Calculations on the etch step (*Si)SiH(OH)2 → *SiH + Si(OH)2(g) (Si(OH)2 leaving) on Si(111), with one H on each top Si atom (1.15 nm² cell) with transition-state theory on r2SCAN+rVV10 (remark: this method missed its lab check on barriers) yield a log10[k(25 °C)/s⁻¹] for crossing the barrier of -22.1, a log10[k(250 °C)/s⁻¹] for crossing the barrier of -7.1 and a log10[k(600 °C)/s⁻¹] for crossing the barrier of 1.0.

Calculations on the reaction O-AlMe(OiPr)* + NH3 → O-Al(NH2)(OiPr)* + CH4 (co-reactant's ligand exchange; following O-H* + AlMe2(OiPr) → O-AlMe(OiPr)* + CH4; the grafted Al is bonded to one O and one OH of the surface) on SiO2(101) surface (α-cristobalite) bearing 4.9 OH/nm² as single silanols (surface cell area 1.63 nm²) with transition-state theory on ωB97M-V//r2SCAN+rVV10 (remark: r2SCAN+rVV10 missed its lab check on barriers) yield a log10 of the surface reaction rate constant in s⁻¹, starting from the adsorbed state, at 300 °C of -1.2 and a log10 of the surface reaction rate constant in s⁻¹, starting from the adsorbed state, at 400 °C of 0.9.

Calculations on the reaction H* + H* → H2(g) (recombinative desorption) at the two atoms of one dimer (Si-H and Si-H) on otherwise clean Si(001)-2×1, with one Ge atom in the nearest like top site that isn't bonded to the site (2.36 nm² cell) with transition-state theory on HSE06-D3(BJ)//r2SCAN+rVV10 (remark: r2SCAN+rVV10 missed its lab check on barriers) yield a lg(k/s⁻¹) at 400 °C of -4.2, a lg(k/s⁻¹) at 600 °C of -0.1, a lg(k/s⁻¹) at 800 °C of 2.5 and a lg(k/s⁻¹) at 1000 °C of 4.2.